Computed values

- amorphous In-Ga-Zn oxide (In:Ga:Zn = 2:1:1), O atom (neighbours Ga at 1.85 Å (which has 5 O), In at 2.08 Å (6 O), In at 2.13 Å (6 O)), defect-free, quenched sample 2: r2SCAN (remark: not checked against measurements; a learned potential made the glass) initial-state O 1s binding energy relative to the average for oxygen in the defect-free film -0.78 eV
- amorphous phase of In-Ga-Zn-O with 2:2:1 cation stoichiometry, O atom (bonded to 1 In and 2 Ga; 3.87 Å from the defect) at interstitial H (charge -1; as H on metal; nearest metals Ga at 1.7 Å, Zn at 1.8 Å, Zn at 2.7 Å, Ga at 3.0 Å and Ga at 3.1 Å): r2SCAN (remark: not checked against measurements; a learned potential made the glass; usually not the lowest form at this charge; without the cell's charged background, about 0.2 eV higher per unit of positive charge; with the core hole its sign may differ) initial-state O 1s binding energy relative to the average for oxygen in the defect-free film 0.04 eV, initial-state O 1s core-level binding energy shift relative to the same atom in the defect-free structure -0.05 eV
- amorphous In-Zn mixed oxide with a molar In-to-Zn ratio of 1:3, O atom (bonded to 3 In and 1 Zn; 3.13 Å from the defect) at an O vacancy holding one H (charge +1; as H on metal; the missing O was bonded to 1 In and 3 Zn; nearest metals Zn at 2.0 Å, Zn at 2.0 Å, In at 2.4 Å, Zn at 2.4 Å and Zn at 3.2 Å): r2SCAN (remark: not checked against measurements; a learned potential made the glass; without the cell's charged background, about 0.2 eV higher per unit of positive charge; with the core hole its sign may differ) initial-state O 1s binding energy relative to the average for oxygen in the defect-free film 0.03 eV, initial-state O 1s core-level binding energy shift relative to the same atom in the defect-free structure 0.01 eV
- a-InGaZnO$_{4}$ obtained at a quenching rate of 270 K ps⁻¹, O atom (bonded to 1 Ga and 2 Zn; to 1 Ga and 3 Zn without the defect; 2.72 Å from the defect) at an O vacancy holding one H (charge -1; as H on metal; the missing O was bonded to 2 In and 1 Ga; nearest metals Zn at 1.5 Å, In at 1.9 Å, Zn at 2.1 Å, Zn at 2.6 Å and Ga at 3.0 Å): r2SCAN (remark: not checked against measurements; a learned potential made the glass; metals trap two of the electrons, and in HSE06 such forms are almost never as stable as charge +1; includes a lasting rearrangement of the glass; without the cell's charged background, about 0.2 eV higher per unit of positive charge; with the core hole its sign may differ) initial-state O 1s binding energy relative to the average for oxygen in the defect-free film -0.47 eV, initial-state O 1s core-level binding energy shift relative to the same atom in the defect-free structure 0.22 eV
- amorphous phase of In-Ga-Zn-O with 2:1:2 cation stoichiometry, O atom (bonded to 1 Ga and 2 Zn; 3.53 Å from the defect) at an O vacancy (charge 0; the missing O was bonded to 1 In, 1 Ga and 2 Zn; nearest metals Zn at 1.5 Å, Ga at 1.7 Å, In at 1.9 Å, Zn at 2.6 Å and Zn at 3.6 Å): r2SCAN (remark: not checked against measurements; a learned potential made the glass; with the core hole its sign may differ) initial-state O 1s binding energy relative to the average for oxygen in the defect-free film -0.37 eV, initial-state O 1s core-level binding energy shift relative to the same atom in the defect-free structure 0.03 eV
- amorphous phase of In-Ga-Zn-O with 5:1:6 cation stoichiometry, O atom (bonded to 3 In and 1 Zn; 3.49 Å from the defect) at an O vacancy holding two H (charge 0; as two H on metals; the missing O was bonded to 1 In, 1 Ga and 1 Zn; nearest metals Zn at 1.9 Å, Ga at 1.9 Å, In at 2.3 Å, Zn at 3.4 Å and Zn at 3.5 Å): r2SCAN (remark: not checked against measurements; a learned potential made the glass; with the core hole its sign may differ) initial-state O 1s binding energy relative to the average for oxygen in the defect-free film -0.13 eV, initial-state O 1s core-level binding energy shift relative to the same atom in the defect-free structure -0.01 eV
- amorphous phase of In-Ga-Zn-O with 1:3:2 cation stoichiometry, O atom (bonded to 1 In, 1 Ga and 2 Zn; 3.06 Å from the defect) at interstitial H (charge +1; as a hydroxyl; nearest metals Zn at 2.4 Å, In at 2.5 Å, In at 2.8 Å, Ga at 2.9 Å and Zn at 2.9 Å): r2SCAN (remark: not checked against measurements; a learned potential made the glass; without the cell's charged background, about 0.2 eV higher per unit of positive charge; with the core hole its sign may differ) initial-state O 1s binding energy relative to the average for oxygen in the defect-free film 0.23 eV, initial-state O 1s core-level binding energy shift relative to the same atom in the defect-free structure 0.09 eV
- amorphous In-Ga mixed oxide with a molar In-to-Ga ratio of 3:1, O atom (bonded to 4 In; 3.26 Å from the defect) (the higher in shift of 2 such) at interstitial H (charge -1; as H on metal; nearest metals In at 1.8 Å, In at 1.9 Å, Ga at 2.8 Å, Ga at 3.0 Å and Ga at 3.7 Å): r2SCAN (remark: not checked against measurements; a learned potential made the glass; usually not the lowest form at this charge; without the cell's charged background, about 0.2 eV higher per unit of positive charge; with the core hole its sign may differ) initial-state O 1s binding energy relative to the average for oxygen in the defect-free film 0.33 eV, initial-state O 1s core-level binding energy shift relative to the same atom in the defect-free structure -0.12 eV
- amorphous phase of In-Ga-Zn-O with 10:1:1 cation stoichiometry, O atom (bonded to 3 In and 1 Zn; 3.52 Å from the defect) at an O vacancy (charge +2; the missing O was bonded to 4 In; nearest metals In at 2.3 Å, In at 2.4 Å, In at 2.4 Å, In at 2.8 Å and In at 3.4 Å): r2SCAN (remark: not checked against measurements; a learned potential made the glass; without the cell's charged background, about 0.2 eV higher per unit of positive charge; with the core hole its sign may differ) initial-state O 1s binding energy relative to the average for oxygen in the defect-free film 0.20 eV, initial-state O 1s core-level binding energy shift relative to the same atom in the defect-free structure 0.10 eV
- amorphous In-Zn mixed oxide with a molar In-to-Zn ratio of 2:1, O atom (bonded to 1 In and 3 Zn; 3.61 Å from the defect) at interstitial H (charge -1; as a hydroxyl; nearest metals Zn at 2.5 Å, Zn at 2.6 Å, In at 2.6 Å, In at 2.6 Å and In at 2.8 Å): r2SCAN (remark: not checked against measurements; a learned potential made the glass; it may ionize in a larger cell; metals trap two of the electrons, and in HSE06 such forms are almost never as stable as charge +1; includes a lasting rearrangement of the glass; without the cell's charged background, about 0.2 eV higher per unit of positive charge; with the core hole its sign may differ) initial-state O 1s binding energy relative to the average for oxygen in the defect-free film -0.29 eV, initial-state O 1s core-level binding energy shift relative to the same atom in the defect-free structure -0.52 eV
- amorphous phase of In-Ga-Zn-O with 1:1:4 cation stoichiometry, O atom (bonded to 1 Ga and 3 Zn; 3.97 Å from the defect) at interstitial H (charge -1; as H on metal; nearest metals In at 1.8 Å, Ga at 2.4 Å, Zn at 2.6 Å, Zn at 2.7 Å and Ga at 3.3 Å): r2SCAN (remark: not checked against measurements; a learned potential made the glass; usually not the lowest form at this charge; without the cell's charged background, about 0.2 eV higher per unit of positive charge; with the core hole its sign may differ) initial-state O 1s binding energy relative to the average for oxygen in the defect-free film 0.27 eV, initial-state O 1s core-level binding energy shift relative to the same atom in the defect-free structure 0.01 eV
- amorphous Ga-Zn mixed oxide with a molar Ga-to-Zn ratio of 2:1, O atom (bonded to 3 Ga; 3.20 Å from the defect) at an O vacancy holding one H (charge -1; as H on metal; the missing O was bonded to 2 Ga and 1 Zn; nearest metals Ga at 1.4 Å, Zn at 1.5 Å, Ga at 2.1 Å, Zn at 3.1 Å and Ga at 3.3 Å): r2SCAN (remark: not checked against measurements; a learned potential made the glass; metals trap two of the electrons, and in HSE06 such forms are almost never as stable as charge +1; without the cell's charged background, about 0.2 eV higher per unit of positive charge; with the core hole its sign may differ) initial-state O 1s binding energy relative to the average for oxygen in the defect-free film -0.59 eV, initial-state O 1s core-level binding energy shift relative to the same atom in the defect-free structure -0.06 eV
- amorphous In-Ga-Zn oxide (In:Ga:Zn = 4:2:3), O atom (bonded to 2 In and 1 Zn; 2.83 Å from the defect) at an O vacancy holding one H (charge -1; as H on metal; the missing O was bonded to 2 In and 2 Zn; nearest metals Zn at 1.8 Å, Zn at 1.9 Å, In at 2.1 Å, In at 2.5 Å and Zn at 3.6 Å): r2SCAN (remark: not checked against measurements; a learned potential made the glass; it may ionize in a larger cell; metals trap two of the electrons, and in HSE06 such forms are almost never as stable as charge +1; without the cell's charged background, about 0.2 eV higher per unit of positive charge; with the core hole its sign may differ) initial-state O 1s binding energy relative to the average for oxygen in the defect-free film -0.17 eV, initial-state O 1s core-level binding energy shift relative to the same atom in the defect-free structure 0.20 eV
- amorphous In-Ga mixed oxide with a molar In-to-Ga ratio of 1:5, O atom (bonded to 1 In and 2 Ga; to 1 In and 3 Ga without the defect; 2.19 Å from the defect) at an O vacancy (charge +2; the missing O was bonded to 1 In and 2 Ga; nearest metals Ga at 2.0 Å, In at 2.4 Å, Ga at 2.5 Å, Ga at 3.4 Å and Ga at 3.7 Å): r2SCAN (remark: not checked against measurements; a learned potential made the glass; the structure isn't a minimum in HSE06; includes a lasting rearrangement of the glass; without the cell's charged background, about 0.2 eV higher per unit of positive charge; with the core hole its sign may differ) initial-state O 1s binding energy relative to the average for oxygen in the defect-free film 0.48 eV, initial-state O 1s core-level binding energy shift relative to the same atom in the defect-free structure 0.46 eV
- amorphous In-Zn oxide (In:Zn = 1:1), O atom (bonded to 1 In and 3 Zn; 2.95 Å from the defect) at interstitial H (charge -1; as a hydroxyl; nearest metals In at 2.3 Å, In at 2.7 Å, Zn at 2.8 Å, In at 2.8 Å and Zn at 3.0 Å): r2SCAN (remark: not checked against measurements; a learned potential made the glass; it may ionize in a larger cell; metals trap two of the electrons, and in HSE06 such forms are almost never as stable as charge +1; includes a lasting rearrangement of the glass; without the cell's charged background, about 0.2 eV higher per unit of positive charge; with the core hole its sign may differ) initial-state O 1s binding energy relative to the average for oxygen in the defect-free film 0.36 eV, initial-state O 1s core-level binding energy shift relative to the same atom in the defect-free structure 0.13 eV
- amorphous In-Ga-Zn oxide (In:Ga:Zn = 5:1:3), O atom (bonded to 1 In and 2 Ga; 3.40 Å from the defect) at interstitial H (charge -1; as a hydroxyl; nearest metals Zn at 2.5 Å, Zn at 2.6 Å, Zn at 2.6 Å, In at 2.9 Å and In at 2.9 Å): r2SCAN (remark: not checked against measurements; a learned potential made the glass; metals trap two of the electrons, and in HSE06 such forms are almost never as stable as charge +1; includes a lasting rearrangement of the glass; without the cell's charged background, about 0.2 eV higher per unit of positive charge; with the core hole its sign may differ) initial-state O 1s binding energy relative to the average for oxygen in the defect-free film 0.07 eV, initial-state O 1s core-level binding energy shift relative to the same atom in the defect-free structure 0.03 eV